First-principles data

ZrRuAl in P31m, zinc atom occupying an aluminum lattice site, 1 in every 9 substituted
functional: PET-OMAD-S (machine-learned potential)
energy of substitution: 0.7 eV